DFT results

compound  symmetry  system  theory  E_f [eV]
MgCd4Se5  I-4  neutral Se vacancy, Se-rich  HSE06  3.1
Rh2NaSb  Fm-3m  neutral missing antimony atom, Sb-rich  r2SCAN+rVV10  3.8
Al2Cu2TeSe3  C2  neutral missing selenium atom, Se-rich  r2SCANh  3.6
In5AgSe8  P-42m  neutral missing indium atom, In-rich  r2SCAN+rVV10  3.4